[DFT-HSE06] TiIrSbO6 (No. 102): theoretical band gap = 2.14 eV
[DFT-r2SCAN] intermetallic PtBe2 (No. 139): average volume per atom = 10.4 Å³ per atom